According to DFT (r2SCAN), LiNaNb2O6 (No. 7) has a net moment of 0.00 μB/atom.
At the DFT-PBEsol level, BaCd2Mg3 (No. 191) shows a net moment of 0.00 μB/atom.
At the hybrid DFT (HSE06) level, BrH2HgN (No. 51) shows a theoretical least direct gap of 3.59 eV.
According to DFT (r2SCAN), rock-salt tin antimonide has a least plasma energy over polarisations of 8.68 eV, a share of sunlight that a flat surface absorbs of 16 %, a plasmonic quality −ε1/ε2 at 800 nm of 0.98, a reflectance at 800 nm of 82 % and a transmittance of daylight through a film 10 nm thick of 14 %.
According to DFT (r2SCAN), tetragonal SrTiO3 (I4/mcm) has an energy of formation of -3.45 eV/atom. In the lab, SrTiO3 (Pm-3m) shows a formation enthalpy of -1680.7 kJ/mol (298 K).
According to r²SCAN, for the best-conducting or the mean polarisation, SrCaCu4Si4 (P4/mmm) (remark: above a zero of ε1 at 2.14 eV that is too damped to count) has an energy of the lowest plasmon for the best-conducting or the mean polarisation of 14.64 eV.
According to hybrid DFT (HSE06), ScIrTe (F-43m) has a theoretical band gap of 0.12 eV.
According to r²SCAN+rVV10, defect chalcopyrite Al2CdTe4 has a density-of-states mass of the electrons of 0.46 mₑ, an electron mass in the lightest direction of 0.23 mₑ, an electron mass in the heaviest direction of 0.58 mₑ, an electrons' distance to the next band at their edge of 0.43 eV, a density-of-states mass of the holes of 2.06 mₑ and a hole mass in the lightest direction of 0.75 mₑ.
At the DFT-PBEsol level, RhTe (P63/mmc) (wavelength: 633, thickness: 10) shows a least plasma energy over polarisations of 5.49 eV.
According to PBE0, HfAsI (Pmmn) has a band gap by PBE0 of 1.11 eV.
According to DFT (r2SCAN), B2Nb3O12Rb3 (No. 157) has a hydrostatic piezoelectric coefficient of 24.2 pC/N, a least principal strain coefficient in a field along the polar axis of -5.8 pC/N, a largest piezoelectric shear coefficient of 32.3 pC/N and a largest coupling of a shear thickness vibration of 26.5 %.
At the r²SCAN, of the electrons alone, at long wavelengths level, GaInSe4Zn (No. 82) shows a birefringence of 0.030 and a refractive index of 2.628.